{"compound": "the reaction RhH(CO)* → RhH* + CO* on Rh(111)", "method": "harmonic transition-state theory on RPBE//rev-vdW-DF2", "remark": "a ligand is bound by another atom than usual", "log10 of the forward rate constant in s⁻¹ (200 °C)": 11.4, "log10 of the forward rate constant in s⁻¹ (300 °C)": 11.7, "log10 of the forward rate constant in s⁻¹ (400 °C)": 11.9}
{"compound": "amorphous HfO2/amorphous SiO2 heterostructure", "system": "O atom (bonded to 2 Si at 1.69 to 1.71 Å and 1 Hf at 2.40 Å; 3.3 Å from the defect's centre; 1.5 Å into the amorphous SiO2 from the interface) at interstitial O (charge -2; 1.4 Å into the amorphous SiO2 from the interface) in a stack", "method": "r2SCAN ΔSCF on HSE06 geometries", "remark": "atoms' shifts narrowly missed their lab check; one small model of the interface; includes a wider rearrangement of the stack", "core-level O 1s binding-energy shift (relative to the same atom without the defect) [eV]": -0.36}
{"compound": "amorphous multicomponent oxide with In, Ga and Zn cations in a mole ratio of 5:1:3", "system": "Zn atom (neighbours O at 1.90, 1.94, 1.99 and 2.04 Å; nearest metal Zn at 3.08 Å; 2.09 Å from the defect) at an O vacancy (charge +2; the missing O was bonded to 3 In and 1 Zn; nearest metals Zn at 2.1 Å, In at 2.5 Å, In at 2.6 Å, In at 2.8 Å and Zn at 3.1 Å)", "method": "r2SCAN ΔSCF", "remark": "not checked against measurements; a learned potential made the glass; includes a lasting rearrangement of the glass; without the cell's charged background, about 0.2 eV higher per unit of positive charge", "core-level Zn 2p binding-energy shift (relative to its element's mean in the defect-free film) [eV]": -0.60}
{"compound": "amorphous In-Zn mixed oxide with a molar In-to-Zn ratio of 2:1", "system": "In atom (with a share of the trapped electrons; neighbours O at 2.16, 2.17 and 2.19 Å; H at 1.91 Å; nearest metal In at 2.91 Å; 1.56 Å from the defect) at an O vacancy with one H 2.5 Å away (charge -1; as H on metal; the missing O was bonded to 4 In; the metals nearest to the vacant site are In at 1.6 Å, In at 1.9 Å, In at 2.4 Å, In at 2.6 Å and Zn at 3.6 Å)", "method": "r2SCAN", "remark": "such values missed their lab check, which had only other elements; a learned potential made the glass; it may ionize in a larger cell; metals trap two of the electrons, and in HSE06 such forms are almost never as stable as charge +1", "quadrupole coupling C_Q of ¹¹⁵In [MHz]": 169, "field-gradient asymmetry η": 0.44}
{"compound": "amorphous multicomponent oxide with In, Ga and Zn cations in a mole ratio of 3:1:2", "system": "Zn atom (bonded to 4 O; 2.83 Å from the defect) at an O vacancy with one H 3.6 Å away (charge -1; as H on metal; the missing O was bonded to 3 In and 1 Ga; the metals nearest to the vacant site are Zn at 1.5 Å, Ga at 1.6 Å, In at 2.5 Å, Zn at 2.8 Å and Zn at 3.5 Å)", "method": "r2SCAN", "remark": "not checked against measurements; a learned potential made the glass; it may ionize in a larger cell; metals trap two of the electrons, and in HSE06 such forms are almost never as stable as charge +1; without the cell's charged background, about 0.2 eV higher per unit of positive charge; with the core hole its sign may differ", "initial-state Zn 1s binding-energy shift (relative to its element's mean in the defect-free film) [eV]": 0.27, "initial-state Zn 1s binding-energy shift (relative to the same atom without the defect) [eV]": 0.20}
{"compound": "near-interface Ga vacancy in a pseudomorphic Al0.5Ga0.5N/GaN(0001) heterostructure", "system": "GaN (000-1) N-face against Al0.5Ga0.5N, interface 2, 3.5 Å into Al0.5Ga0.5N, site bonded to 4 N", "method": "HSE06", "remark": "one site in one model; a broken-symmetry spin state; this method missed its lab check", "effective correlation energy U (charge 0) [eV]": 0.71}
{"compound": "hydrogen-terminated silicon (110) with one Si-H bond per top-layer atom", "system": "etch step (*Si)Si(OH)3 + H2O(g) + NH3(g) → *SiH + NH3(g) + Si(OH)4(g) (H2O breaking the last Si-Si back bond, with NH3 as the proton's relay; once the site has reacted with 2 H2O), 1.25 nm² surface cell", "method": "r2SCAN+rVV10", "remark": "its k-points omit Γ, so the gap may be too wide", "highest occupied level of the slab (before the step, relative to vacuum) [eV]": -5.21, "lowest unoccupied level of the slab (before the step, relative to vacuum) [eV]": -3.14}
{"compound": "amorphous multicomponent oxide with In, Ga and Zn cations in a mole ratio of 5:1:6", "system": "In atom (bonded to 5 O and 1 H; to 5 O without the defect; 2.06 Å from the defect) at an O vacancy with one H 2.0 Å away (charge -1; as H on metal; the missing O was bonded to 1 In, 1 Ga and 1 Zn; the metals nearest to the vacant site are Zn at 1.6 Å, Ga at 1.7 Å, In at 2.3 Å, Zn at 3.4 Å and In at 3.4 Å)", "method": "r2SCAN", "remark": "such values missed their lab check, which had only other elements; a learned potential made the glass; it may ionize in a larger cell; metals trap two of the electrons, and in HSE06 such forms are almost never as stable as charge +1", "quadrupole coupling C_Q of ¹¹⁵In [MHz]": -160, "field-gradient asymmetry η": 0.21}
{"compound": "VN(001)/w-Al0.67Sc0.33N(0001)/VN(001) heterostructure under short-circuit boundary conditions", "system": "rock-salt VN strained to fit a film 8 cation layers thick, ordered alloy with the less common cation in zigzag chains, sharp interfaces, single domain, polarized toward the interface in question", "method": "r2SCAN+rVV10", "remark": "not checked against measurements", "distance from the film's outermost cations to the electrode's first plane [Å]": 2.33, "buckling of the electrode's first plane [Å]": 0.69, "Bader charge of the nearer half of the electrode [e/nm²]": -3.88, "mean Bader charge of the film's outermost N [e]": -2.23, "greatest height of the film's N beyond its outermost cations [Å]": -0.38}
{"compound": "adsorbed Ir atom on the Si-terminated (011) surface of IrSi (cell axes b < a < c) carrying 5.1 preadsorbed F per nm²", "system": "surface cell area 1.57 nm²", "method": "RPBE//rev-vdW-DF2", "remark": "the same calculation in rev-vdW-DF2 missed its lab check on clean surfaces; the surface itself rearranges", "formation energy (against Ir(s)) [eV]": 1.17, "change in adsorption energy from the clean surface (positive if weaker) [eV]": 0.09}
{"compound": "AlCl2I on the Al-terminated (100) surface of NiAl", "method": "detailed balance with unit sticking on RPBE//rev-vdW-DF2", "remark": "the same calculation in rev-vdW-DF2 missed its lab check on binding energies; some starts fell apart, so it may be short-lived", "log10 of the desorption rate constant in s⁻¹ (200 °C)": -3.2, "log10 of the desorption rate constant in s⁻¹ (300 °C)": 0.3, "log10 of the desorption rate constant in s⁻¹ (400 °C)": 2.7}
{"compound": "amorphous In-Zn oxide (In:Zn = 1:3)", "system": "Zn atom (bonded to 4 O; 3.69 Å from the defect) at an O vacancy holding one H (charge +1; as H on metal; the missing O was bonded to 1 In and 3 Zn; nearest metals Zn at 1.7 Å, Zn at 2.2 Å, In at 2.2 Å, Zn at 2.5 Å and Zn at 3.2 Å)", "method": "r2SCAN", "remark": "not checked against measurements; a learned potential made the glass; without the cell's charged background, about 0.2 eV higher per unit of positive charge; with the core hole its sign may differ", "initial-state Zn 1s binding-energy shift (relative to its element's mean in the defect-free film) [eV]": 0.36, "initial-state Zn 1s binding-energy shift (relative to the same atom without the defect) [eV]": 0.16}